{"compound": "monoanion [Bi(C6H4O2)2(H2O)]⁻ in water solution", "system": "square pyramidal, singlet, ligand bound by 4 phenolic O; ligand, in any protonation state: catecholate", "method": "B3LYP-D4/C-PCM with 12 explicit outer waters", "average of the Bi–O(Ar) bond lengths [Å]": 2.278, "d_avg(Bi–OH₂) [Å]": 2.716, "hydrogen-bond number N_HB (donor: solute, acceptor: outer waters)": 2, "number of hydrogen bonds accepted from outer-sphere water molecules": 8}